Computed values

Compound, Symmetry, Case, Method, Remark, Result
interstitial H in amorphous InGaZnO4 of low density (5.24 g/cm³), -, "charge 0, with H bonded to Zn at 1.77 Å, In at 2.38 Å, and 2.29 Å from the nearest O", r2SCAN meta-GGA, a learned potential made the glass, Bader charge of H -0.18 e
the reaction CH3C* → CH3* + C* on Rh(211), -, -, r2SCAN+rVV10//rev-vdW-DF2, not checked against measurements; the slab's lower magnetic state isn't used, reaction energy (each species adsorbed separately) -0.13 eV
InN, -, Ga-for-In substitution, r2SCAN with HSE06 band edges, this method missed its lab check, only stable charge 0.00 e
F on O's site in amorphous In-Ga-Zn oxide (In:Ga:Zn = 1:2:1), -, "at an O site originally bonded to Ga at 1.88 Å, Zn at 2.03 Å, Zn at 2.12 Å, In at 2.32 Å", HSE06 hybrid DFT, a learned potential made the glass; not checked against measurements; one site in one model; includes a lasting rearrangement of the glass, transition level below conduction band (+1/-1) -0.48 eV
near-surface C out-diffusion in Ir(100), -, "carbon at 1.7 atoms per nm², moving from its lowest energy minimum at depths of 2.15 to 4.3 Å to its lowest at depths up to 2.15 Å", RPBE on rescaled rev-vdW-DF2 geometries, "the real surface reconstructs, unlike this one", overall barrier (without zero-point energy) 1.77 eV
formation of neutral [In(C6H4O2)(OH)(H2O)3] and H⁺ from the [In(C6H4O2)(H2O)4]⁺ cation in water, -, "ligand, in any protonation state: catecholate", ωB97M-V/SMD//B3LYP-D4 with 12 explicit outer waters plus a DLPNO-CCSD(T) correction found without them, the same calculation in ωB97M-V/SMD missed its lab check; the method's mean absolute error on like measurements is 1.9 log units, pKa at 25 °C 5.7
rutile TiO2 with 1 Ti replaced by Mg and 1 oxygen vacancy in a supercell of 8 formula units, -, "most stable configuration found, (110)-oriented film pseudomorphic on SnO2, P1 symmetry", DFT (PBEsol), not checked against measurements; for one orientation of the dopants, strain energy relative to the stress-free cell 182.4 meV per formula unit; mean in-plane stress (positive if tensile) 11.1 GPa; strain imposed on the film's plane through the basal lattice constant (positive if tensile) 3.46 %; strain imposed on the film's plane through lattice constant c (positive if tensile) 8.01 %
Si–Br bond scission by OH⁻(aq) in the Si(SiH3)3–Br cluster representing a halogen-etched Si surface, -, "direct reaction in 1 M etchant without forming an adduct, 3 extra explicit solvent waters", ωB97M-V/C-PCM//B3LYP-D4, "this method missed its lab check; no saddle was found, so a constrained structure stands in for it; in ωB97M-V/SMD it lies below a neighboring minimum, so is no barrier from that side", "Gibbs energy of the transition state relative to the separated reactants (Si-O forms, Si-Br breaks and H transfer, 25 °C) 36.5 kJ/mol"
w-GaN:La with La at 8.33% of cation sites, -, "(0001) film, ε_xx = ε_yy = 0%, single SQS cell (Ga44La4N48), lowest unconstrained switching pathway found, 48 f.u. switched", HSE06 on r2SCAN+rVV10 geometries, -, computed band gap (at the transition state) 2.71 eV
isolated K atom on free-standing monolayer 1H-MoS2 with one Nb-for-Mo substitution, -, "adatom at its adsorption site, supercell with 81 sheet atoms", r2SCAN+rVV10, -, highest filled level relative to the vacuum (on the atom's side) -5.06 eV; lowest empty level relative to the vacuum (on the atom's side) -3.31 eV
HfSiO4, I41/amd, "vacancy of Hf, charge +1, spin 1/2, about C1 symmetry, nucleus: O with 1 Si at 1.63 Å and 2 Hf at 2.12 to 2.33 Å, 2.68 Å from the atom with the most spin", HSE06 hybrid DFT, the state is in doubt, principal ¹⁷O hyperfine value (smallest in size) -1.66 MHz; principal ¹⁷O hyperfine value (middle in size) -1.81 MHz; principal ¹⁷O hyperfine value (largest in size) -24.4 MHz; core-polarization part of the isotropic ¹⁷O hyperfine coupling 6.04 MHz
decomposition of adsorbed CHNH2 to adsorbed CNH2 and adsorbed H on silicon-terminated HfSi(210) (indexed with b < c < a), -, -, harmonic transition-state theory on RPBE//rev-vdW-DF2, -, "log10 of the forward rate constant in s⁻¹ (200 °C) 2.1; log10 of the forward rate constant in s⁻¹ (300 °C) 4.0; log10 of the forward rate constant in s⁻¹ (400 °C) 5.4; log10 of the backward rate constant in s⁻¹ (300 °C, per site at unit coverages) 7.6"